Simulation summary

1. zincblende GaAs, O substituting for As neighboring Sn substituting for Ga, ground-state configuration in each charge state: DD-r2SCAN (remark: the pair may not be bound) lowest eigenvalue of the elastic dipole tensor in charge state +2, with the Fermi level at the VBM (positive for lattice expansion) -3.6 eV, P_2 (principal elastic dipole components ordered P_1 ≤ P_2 ≤ P_3, positive = expansive), q = +2, E_F = E_VBM -3.0 eV, maximum eigenvalue of the elastic dipole tensor P_ij for q = +2 and E_F = E_VBM (positive = expansive) 7.1 eV
2. monoclinic HfO2 (P21/c), La substituting for Hf neighboring an O-site vacancy, ground-state configuration in each charge state: DD-r2SCAN (remark: not checked against measurements) lowest eigenvalue of the elastic dipole tensor in charge state +1, with the Fermi level at the VBM (positive for lattice expansion) 4.9 eV, P_2 (principal elastic dipole components ordered P_1 ≤ P_2 ≤ P_3, positive = expansive), q = +1, E_F = E_VBM 12.6 eV, maximum eigenvalue of the elastic dipole tensor P_ij for q = +1 and E_F = E_VBM (positive = expansive) 17.4 eV
3. β-Si3N4, Hf substituting for Si neighboring a Si-on-N antisite defect, ground-state configuration in each charge state: DD-r2SCAN (remark: the supercell may bias an open shell's anisotropy; not checked against measurements) P_min (q = 0), lowest principal value of the elastic dipole tensor P_ij (P > 0 for expansion) 15.7 eV, intermediate eigenvalue of the elastic dipole tensor in charge state 0 (positive for lattice expansion) 19.1 eV, maximum eigenvalue of the elastic dipole tensor P_ij for q = 0 (positive = expansive) 37.0 eV
4. Ge-I, substitutional N atom neighboring a substitutional Sn atom, ground-state configuration in each charge state: DD-r2SCAN P_min (q = 0), lowest principal value of the elastic dipole tensor P_ij (P > 0 for expansion) -5.8 eV, intermediate eigenvalue of the elastic dipole tensor in charge state 0 (positive for lattice expansion) -5.2 eV, maximum eigenvalue of the elastic dipole tensor P_ij for q = 0 (positive = expansive) -5.2 eV
5. corundum (Al2O3), Hf substituting for Al neighboring Mg substituting for Al, ground-state configuration in each charge state: HSE (remark: not checked against measurements) P_min (q = 0), lowest principal value of the elastic dipole tensor P_ij (P > 0 for expansion) 20.5 eV, intermediate eigenvalue of the elastic dipole tensor in charge state 0 (positive for lattice expansion) 23.2 eV, maximum eigenvalue of the elastic dipole tensor P_ij for q = 0 (positive = expansive) 25.0 eV
6. 4H-SiC (P63mc), Be on Si's site next to F on C's site, in its lowest form at each charge: HSE (remark: not checked against measurements) lowest eigenvalue of the elastic dipole tensor in charge state -1, with the Fermi level at the VBM (positive for lattice expansion) -12.5 eV, P_2 (principal elastic dipole components ordered P_1 ≤ P_2 ≤ P_3, positive = expansive), q = -1, E_F = E_VBM 5.2 eV, maximum eigenvalue of the elastic dipole tensor P_ij for q = -1 and E_F = E_VBM (positive = expansive) 16.5 eV
7. low quartz (SiO2), C substituting for O neighboring an interstitial Cu atom, ground-state configuration in each charge state: HSEsol (remark: the supercell may bias an open shell's anisotropy; not checked against measurements) P_min (q = 0), lowest principal value of the elastic dipole tensor P_ij (P > 0 for expansion) 2.1 eV, intermediate eigenvalue of the elastic dipole tensor in charge state 0 (positive for lattice expansion) 3.9 eV, maximum eigenvalue of the elastic dipole tensor P_ij for q = 0 (positive = expansive) 9.3 eV
8. fluorite CaF2, interstitial Ni atom, lowest-energy structure on the migration pathway: HSE (remark: not checked against measurements) P_min (q = 0), lowest principal value of the elastic dipole tensor P_ij (P > 0 for expansion) 7.0 eV, intermediate eigenvalue of the elastic dipole tensor in charge state 0 (positive for lattice expansion) 13.6 eV, maximum eigenvalue of the elastic dipole tensor P_ij for q = 0 (positive = expansive) 18.2 eV
9. HfZrO4 (Pc), C on O's site next to Ti on Hf's site, an ordered alloy, in its lowest form at each charge: DD-r2SCAN (remark: not checked against measurements) lowest eigenvalue of the elastic dipole tensor in charge state -2, with the Fermi level at the VBM (positive for lattice expansion) 0.1 eV, P_2 (principal elastic dipole components ordered P_1 ≤ P_2 ≤ P_3, positive = expansive), q = -2, E_F = E_VBM 7.8 eV, maximum eigenvalue of the elastic dipole tensor P_ij for q = -2 and E_F = E_VBM (positive = expansive) 11.0 eV
10. wurtzite GaN, Cd substituting for Ga neighboring Ge substituting for Ga, ground-state configuration in each charge state: HSEsol (remark: not checked against measurements) lowest eigenvalue of the elastic dipole tensor in charge state +1, with the Fermi level at the VBM (positive for lattice expansion) 6.4 eV, P_2 (principal elastic dipole components ordered P_1 ≤ P_2 ≤ P_3, positive = expansive), q = +1, E_F = E_VBM 8.8 eV, maximum eigenvalue of the elastic dipole tensor P_ij for q = +1 and E_F = E_VBM (positive = expansive) 12.5 eV
11. beta-Ga2O3, Ca substituting for Ga neighboring Sn substituting for Ga, ground-state configuration in each charge state: HSE (remark: not checked against measurements) P_min (q = 0), lowest principal value of the elastic dipole tensor P_ij (P > 0 for expansion) 18.4 eV, intermediate eigenvalue of the elastic dipole tensor in charge state 0 (positive for lattice expansion) 20.0 eV, maximum eigenvalue of the elastic dipole tensor P_ij for q = 0 (positive = expansive) 23.7 eV
12. C-type Sc2O3, Mg substituting for Sc neighboring a Sc-site vacancy, ground-state configuration in each charge state: HSE (remark: the spin is unsure; not checked against measurements) P_min (q = 0), lowest principal value of the elastic dipole tensor P_ij (P > 0 for expansion) -4.9 eV, intermediate eigenvalue of the elastic dipole tensor in charge state 0 (positive for lattice expansion) 5.3 eV, maximum eigenvalue of the elastic dipole tensor P_ij for q = 0 (positive = expansive) 8.2 eV
13. wurtzite AlN (P63mc), S on N's site next to Zr on Al's site, in its lowest form at each charge: DD-r2SCAN (remark: not checked against measurements) lowest eigenvalue of the elastic dipole tensor in charge state -1, with the Fermi level at the VBM (positive for lattice expansion) 26.3 eV, P_2 (principal elastic dipole components ordered P_1 ≤ P_2 ≤ P_3, positive = expansive), q = -1, E_F = E_VBM 34.9 eV, maximum eigenvalue of the elastic dipole tensor P_ij for q = -1 and E_F = E_VBM (positive = expansive) 36.9 eV
14. A-type La2O3, Y substituting for La neighboring an interstitial H atom, ground-state configuration in each charge state: HSE (remark: not checked against measurements) lowest eigenvalue of the elastic dipole tensor in charge state +1, with the Fermi level at the VBM (positive for lattice expansion) -3.8 eV, P_2 (principal elastic dipole components ordered P_1 ≤ P_2 ≤ P_3, positive = expansive), q = +1, E_F = E_VBM 0.0 eV, maximum eigenvalue of the elastic dipole tensor P_ij for q = +1 and E_F = E_VBM (positive = expansive) 2.3 eV
15. rhombohedral LaAlO3 (R-3c), Hf substituting for Al neighboring an O-site vacancy, ground-state configuration in each charge state: DD-r2SCAN (remark: rough, as the host's stress is far from linear; the supercell may bias an open shell's anisotropy; not checked against measurements) P_min (q = 0), lowest principal value of the elastic dipole tensor P_ij (P > 0 for expansion) 14.1 eV, intermediate eigenvalue of the elastic dipole tensor in charge state 0 (positive for lattice expansion) 14.4 eV, maximum eigenvalue of the elastic dipole tensor P_ij for q = 0 (positive = expansive) 21.4 eV
16. monoclinic ZrO2 (P21/c), Ca on Zr's site next to Nb on Zr's site, in its lowest form at each charge: r²SCAN (remark: the supercell may bias an open shell's anisotropy; not checked against measurements) lowest eigenvalue of the elastic dipole tensor in charge state -2, with the Fermi level at the VBM (positive for lattice expansion) 2.1 eV, P_2 (principal elastic dipole components ordered P_1 ≤ P_2 ≤ P_3, positive = expansive), q = -2, E_F = E_VBM 5.1 eV, maximum eigenvalue of the elastic dipole tensor P_ij for q = -2 and E_F = E_VBM (positive = expansive) 13.0 eV